Simulation summary

| formula | system | functional | remark | shortest edge of the pseudocubic cell [Å] | middle edge of the pseudocubic cell [Å] | longest edge of the pseudocubic cell [Å] |
|---|---|---|---|---|---|---|
| nonpolar orthorhombic Pbcn polymorph of HfO2 in which Y occupies 3.12% of the metal positions and H occupies 1.56% of the anion positions | fully relaxed, single Hf31YO63H SQS | r²SCAN | not checked against measurements | 4.920 | 5.225 | 5.732 |
| gallium-doped ZrO2 in the polar Pca2_1 phase, Ga on 12.5% of cation sites with compensating V_O on 3.12% of O sites | film constrained in plane to the (001) net of the polar phase, biaxially strained by -2%, own lowest-energy orientation, alloy modeled by one Zr28Ga4O62 SQS | r²SCAN+rVV10 | not checked against measurements | 4.942 | 5.157 | 5.287 |
| ZrO2 + 6.25 at.% Lu (cation basis), orthorhombic Pbca, antipolar, with 1.56% of O sites empty to balance the dopant charge | film constrained in plane to the (111) net of the polar phase, biaxially strained by 0%, own lowest-energy orientation, alloy modeled by one Zr30Lu2O63 SQS | r²SCAN+rVV10 | not checked against measurements | 5.048 | 5.112 | 5.265 |
| non-polar orthorhombic (Pbcn) Hf0.5Zr0.5O2 with Al on 6.25% of the cation sites and F on 3.12% of the anion sites | stress-free, one quasi-random Hf15Zr15Al2O62F2 cell | r²SCAN | not checked against measurements | 4.922 | 5.195 | 5.694 |
| aluminum–titanium co-doped tetragonal Hf0.5Zr0.5O2 (P42/nmc), on 6.25% and 3.12% of cation sites respectively, with 1.56% of O sites vacant as compensation | fully relaxed, single Zr15Hf14Al2TiO63 SQS | HSE06 | not checked against measurements; the tetragonal cell is distorted, and is tetragonal only on average | 5.055 | 5.062 | 5.206 |
| antipolar orthorhombic HfO2 (Pbca) with 3.12% C substitution on the anion sublattice and 3.12% compensating vacancies on the O sublattice | variable-cell relaxation to zero stress, Hf32C2O60 supercell | r²SCAN+rVV10 | not checked against measurements | 5.022 | 5.071 | 5.199 |
| indium-doped ZrO2 in the polar Pca2_1 phase, In on 6.25% of cation sites with compensating V_O on 1.56% of O sites | film constrained in plane to the (001) net of the polar phase, biaxially strained by 0%, own lowest-energy orientation, alloy modeled by one Zr30In2O63 SQS | GGA-PBEsol | not checked against measurements | 5.060 | 5.089 | 5.257 |
| antipolar orthorhombic (Pbca) Hf0.5Zr0.5O2 with Ca on 3.12% of the cation sites and W on 3.12% of the cation sites | stress-free, one quasi-random Hf15Zr15CaWO64 cell | GGA-PBEsol | not checked against measurements | 5.010 | 5.065 | 5.232 |
| polar orthorhombic HfO2 (space group Pca2_1) with 6.25% of the cations replaced by Al and 6.25% by Nb | film constrained in plane to the (001) net of the polar phase, biaxially strained by 0%, own lowest-energy orientation, alloy modeled by one Hf28Al2Nb2O64 SQS | LDA | not checked against measurements | 4.941 | 4.976 | 5.179 |
| beryllium-doped ZrO2 in the polar Pca2_1 phase, Be on 3.12% of cation sites with compensating V_O on 1.56% of O sites | film constrained in plane to the (111) net of the polar phase, biaxially strained by -2%, own lowest-energy orientation, alloy modeled by one Zr31BeO63 SQS | LDA | not checked against measurements | 4.978 | 4.995 | 5.171 |
| aluminum-doped ZrO2 in the polar Pca2_1 phase, Al on 12.5% of cation sites with compensating V_O on 3.12% of O sites | film constrained in plane to the (111) net of the polar phase, biaxially strained by 0%, own lowest-energy orientation, alloy modeled by one Zr28Al4O62 SQS | r²SCAN | not checked against measurements; the best-oriented polar phase is strongly distorted | 5.012 | 5.096 | 5.271 |
| antipolar orthorhombic Pbca ZrO2 with 3.12% uncompensated O vacancies on the O sites | constrained to polar-phase (001) (ε_biaxial = +2%), own most stable orientation, Zr32O62 per cell | r²SCAN | not checked against measurements | 4.960 | 5.175 | 5.388 |
| charge-compensated Lu-doped HfO2, space group Pbcn (No. 60), 6.25% cation-site doping, 1.56% of O sites vacant | film constrained in plane to the (001) net of the polar phase, biaxially strained by -2%, own lowest-energy orientation, alloy modeled by one Hf30Lu2O63 SQS | GGA-PBEsol | not checked against measurements | 4.928 | 5.131 | 5.679 |
| tetragonal (P42/nmc) Hf0.5Zr0.5O2 with Sc on 12.5% of the cation sites and W on 6.25% of the cation sites | stress-free, one quasi-random Hf13Zr13Sc4W2O64 cell | GGA-PBEsol | not checked against measurements; the tetragonal cell is distorted, and is tetragonal only on average | 5.051 | 5.068 | 5.223 |
| ZrO2 in space group Pca2₁ (No. 29) | epitaxially strained to the (101) plane of the polar phase at -1% biaxial strain, in its own lowest-energy orientation | GGA-PBEsol | not checked against measurements | 5.000 | 5.067 | 5.256 |
| Mg/Ta co-doped orthorhombic Pbcn HfO2 with 3.12% Mg and 6.25% Ta on the cation sites | fully relaxed, single Hf29Ta2MgO64 SQS | r²SCAN | not checked against measurements | 4.889 | 5.210 | 5.732 |